Simulation summary

Within OFR2, intermetallic Ca₂HfSc₃Ir₄ (space group C222) is found to have a density of states N(E) averaged over approximately E_F ± 0.2 eV of 0.439 states/eV per atom.
In3GaN3Sb (space group P3m1) (+1.5% uniaxial strain along [0001]) was studied in LDA, where its density of states N(E) averaged over approximately E_F ± 0.2 eV equals 0.192 states/eV per atom.
intermetallic Ag₄SnBi (space group F4̄3m) was studied in r²SCAN, where its density of states N(E) averaged over approximately E_F ± 0.2 eV equals 0.362 states/eV per atom.
Within r²SCAN, B2 IrAl ((111) in-plane biaxial strain of +1.5%) (remark: doubtful) is found to have a density of states N(E) averaged over approximately E_F ± 0.2 eV of 0.277 states/eV per atom and an average band velocity magnitude at E_F of 4.393 10⁵ m/s.
Within revTPSS, A15 V₃Pt (P = 1.5 GPa) is found to have a density of states N(E) averaged over approximately E_F ± 0.2 eV of 1.430 states/eV per atom.
1T-PdSe2 (space group P-3m1) (+2% uniaxial strain along [1-100]) was studied in PBEsol, where its density of states N(E) averaged over approximately E_F ± 0.2 eV equals 0.409 states/eV per atom, its average band velocity magnitude at E_F equals 5.727 10⁵ m/s, its total energy per atom referenced to zero strain equals 1.926 meV atom⁻¹ and its uniaxial stress (tension positive) equals 1.887 GPa.
Within r²SCAN, CuPt2IrAl4 (space group Cmmm) is found to have a density of states N(E) averaged over approximately E_F ± 0.2 eV of 0.348 states/eV per atom.
nickel gallium phosphide (Ni₅GaP) (space group P4/mmm) ((100) in-plane biaxial strain of -1.6%) was studied in r²SCAN, where its density of states N(E) averaged over approximately E_F ± 0.2 eV equals 0.166 states/eV per atom, its total energy per atom referenced to zero strain equals 6.045 meV atom⁻¹ and its mean biaxial stress (tension positive) equals -5.570 GPa.
intermetallic TiWCoCu (space group Pm) was studied in r²SCAN+rVV10, where its density of states N(E) averaged over approximately E_F ± 0.2 eV equals 0.519 states/eV per atom, its spin polarization ratio near the Fermi energy equals 11.55 % and its maximum site-projected spin moment equals 1.211 μ_B.
calcium hafnium iron oxide (Ca₂HfFeO₆) (space group Fm3̄m) was studied in PBEsol+SOC, where its density of states N(E) averaged over approximately E_F ± 0.2 eV equals 0.340 states/eV per atom, its maximum site-projected spin moment equals 1.651 μ_B and its maximum absolute m_orb over all atomic sites equals 0.054 μ_B.
Within HSE06, hexagonal MoP (+2.4% shear deformation between [112̄0] and [0001]) is found to have a density of states N(E) averaged over approximately E_F ± 0.2 eV of 0.289 states/eV per atom, an average band velocity magnitude at E_F of 7.849 10⁵ m/s, a total energy per atom referenced to zero strain of 4.880 meV atom⁻¹ and a tangential stress of 4.621 GPa.
Within PBEsol, tantalum vanadium carbide (TaV₂C₂) (space group Cmc2₁) is found to have a density of states N(E) averaged over approximately E_F ± 0.2 eV of 0.450 states/eV per atom.
Within r²SCAN+rVV10, intermetallic Hf₄TiAl₃ (space group Fmmm) ((001) in-plane biaxial strain of +4.5%) is found to have a density of states N(E) averaged over approximately E_F ± 0.2 eV of 0.937 states/eV per atom.
Within LDA, TiSi2-type TiGe₂ (under uniaxial strain of +1% in the [100] direction) is found to have a density of states N(E) averaged over approximately E_F ± 0.2 eV of 0.367 states/eV per atom.
iridium boride (Ir₂B₃) (space group P6₃/mmc) (fixed Co₂B₃ cell) was studied in MS-B86bl, where its density of states N(E) averaged over approximately E_F ± 0.2 eV equals 0.242 states/eV per atom.
MoSnS₂Se₂ (space group C2/m) (fixed HfSnS₂Se₂ cell) was studied in rVV10, where its density of states N(E) averaged over approximately E_F ± 0.2 eV equals 0.425 states/eV per atom, its VRH shear modulus G equals 14.72 GPa, its polycrystalline Young's modulus (Hill) equals 35.55 GPa and its polycrystalline Poisson's ratio ν (Hill average) equals 0.207.
intermetallic Y₃Zn₂Ga (space group P3̄m1) ((0001) in-plane biaxial strain of +0.8%) was studied in r²SCAN+SOC, where its density of states N(E) averaged over approximately E_F ± 0.2 eV equals 0.732 states/eV per atom, its total energy per atom referenced to zero strain equals 1.429 meV atom⁻¹ and its mean biaxial stress (tension positive) equals 1.246 GPa.
intermetallic Sr₄Zn (space group I4/mmm) ((100)-plane biaxial strain: +2.4%, cell clamped out of plane) was studied in r²SCAN, where its density of states N(E) averaged over approximately E_F ± 0.2 eV equals 1.046 states/eV per atom, its total energy per atom referenced to zero strain equals 7.092 meV atom⁻¹ and its mean biaxial stress (tension positive) equals 0.956 GPa.
Within r²SCAN, scandium cobalt boride (ScCo₃B₂) (space group P6/mmm) is found to have a density of states N(E) averaged over approximately E_F ± 0.2 eV of 0.505 states/eV per atom.
Within HSE06, intermetallic LuNi₄Ga₂Al (space group R3̄m) ((101̄0) in-plane biaxial strain of +0.5%) is found to have a density of states N(E) averaged over approximately E_F ± 0.2 eV of 0.332 states/eV per atom, a total energy per atom referenced to zero strain of 0.389 meV atom⁻¹ and a mean biaxial stress (tension positive) of 0.899 GPa.
Hf₂WS₅Te (space group P3m1) was studied in LDA (remark: doubtful), where its density of states N(E) averaged over approximately E_F ± 0.2 eV equals 0.276 states/eV per atom.
intermetallic VPd₃ (space group P6₃/mmc) ((0001) in-plane biaxial strain of +0.75%) was studied in HSE06, where its density of states N(E) averaged over approximately E_F ± 0.2 eV equals 0.510 states/eV per atom, its spin polarization ratio near the Fermi energy equals 52.49 % and its maximum site-projected spin moment equals 2.060 μ_B.
Within r²SCAN, WC-type ZrTe (under uniaxial strain of +2.4% in the [112̄0] direction) is found to have a density of states N(E) averaged over approximately E_F ± 0.2 eV of 0.142 states/eV per atom, a total energy per atom referenced to zero strain of 3.835 meV atom⁻¹ and a uniaxial stress (tension positive) of 2.184 GPa.
Within revTPSS, intermetallic NbCoNiAl (space group F4̄3m) (remark: doubtful: the cell isn't fully relaxed) is found to have a density of states N(E) averaged over approximately E_F ± 0.2 eV of 0.814 states/eV per atom, an average band velocity magnitude at E_F of 2.529 10⁵ m/s, a spin polarization ratio near the Fermi energy of -47.95 %, a VRH shear modulus G of 51.07 GPa, a polycrystalline Young's modulus (Hill) of 141.1 GPa and a C11 of 217.5 GPa.
intermetallic Ca₅Pt₄ (space group C2/m) was studied in PBEsol (remark: doubtful: the k-mesh, or the interpolation on it, may be too coarse), where its density of states N(E) averaged over approximately E_F ± 0.2 eV equals 0.287 states/eV per atom.
Within LAK, barium cobalt gold nitride (Ba₂CoAuN) (space group P4/mmm) is found to have a density of states N(E) averaged over approximately E_F ± 0.2 eV of 0.441 states/eV per atom.
thallium potassium indium oxide (TlKIn₂O₂) (space group Cm) (P = 6 GPa) was studied in r²SCAN, where its density of states N(E) averaged over approximately E_F ± 0.2 eV equals 0.083 states/eV per atom.
Within LDA, niobium antimonide (Nb₃Sb) (space group Pm3̄n) (remark: doubtful: the average over energy may be far from the value at the Fermi level itself, and can even change the other way) is found to have a density of states N(E) averaged over approximately E_F ± 0.2 eV of 0.609 states/eV per atom.
intermetallic Ba₂IrPtIn₄ (space group Amm2) was studied in PBEsol (remark: doubtful), where its density of states N(E) averaged over approximately E_F ± 0.2 eV equals 0.407 states/eV per atom.
titanium tungsten carbide (Ti₂W₂C₃) (space group R3̄m) was studied in HSE06, where its density of states N(E) averaged over approximately E_F ± 0.2 eV equals 0.416 states/eV per atom.
Within PBEsol+SOC, yttrium boride (YB₆) (space group Pm3̄m) (uniaxial strain ∥ [111]: +3%, transverse dimensions constant) is found to have a density of states N(E) averaged over approximately E_F ± 0.2 eV of 0.125 states/eV per atom.
Within MS-PBEl, vanadium germanide (VGe₂) (space group P6₂22) is found to have a density of states N(E) averaged over approximately E_F ± 0.2 eV of 0.619 states/eV per atom.